DFT results

InAuS [P21/c, monoclinic]
functional: DFT (r2SCAN)
S NQCC (absolute value): 6.16 MHz
S NQR frequency ν_NQR (highest line): 3.40 MHz

In6Cs2Ge3Te14 [P-3m1, trigonal]
functional: r2SCAN+rVV10
In NQCC (absolute value): 80.5 MHz
In NQR frequency ν_NQR (highest line): 13.4 MHz